Simulation summary

Task: estimate the DFT-r2SCAN result for a substitutional aluminum impurity at the yttrium site adjacent to an yttrium-site vacancy (AlY–VY) in bixbyite Y₂O₃ (charge state -3, C1 symmetry).
Answer: ⟨d(Al–O)⟩ over 2 O neighbors of the defect Al 1.793 Å and total magnetic moment (spin contribution) 0 μB